formula  theory  remark  energy relative to bcc [meV per atom]
face-centered cubic Ta  GGA-PBE  doubtful: it includes the strain energy of another functional's geometry  235.0
hcp Nb  r²SCAN  doubtful: it includes the strain energy of another functional's geometry  307.6